Calculated properties

Calculations on the reaction OH* + pyrrole → NC4H4* + H2O on methylated amorphous SiO2 with 2.8 Si-CH3/nm² and 1.4 OH/nm² (model of SiOCH) (10 Pa gas pressure, 1.45 nm² cell) with transition-state theory on r2SCAN+rVV10 (remark: not checked against measurements; one patch of a glass that a learned potential made; the slab may have a lower form) yield a k_B T² d ln k_des/dT for the gaseous product at 250 °C of 0.27 eV, a log₁₀ of the Arrhenius prefactor for desorption of the gaseous reaction product, in s⁻¹, at 250 °C of 14.6 and a log10(k_des/s⁻¹) of the gaseous product at 250 °C of 12.0.